Simulation summary

compound, system, theory, remark, "lg θ_eq for molecular adsorption at 250 °C, with no reactions considered"
non-crystalline HfO2 with 6.7 surface OH groups per square nanometer, "HfCl4 adsorbed on a full inhibitor layer of pivalic acid (bound by tBuCOOH + OH* → C5H9O2* + H2O; 3.3 per nm²), less one molecule per cell,, cell footprint 1.19 nm², gas pressure set to 10 Pa", transition-state theory on r²SCAN+rVV10, not checked against measurements; one patch of a glass that a learned potential made; with estimated vibrations, 0.0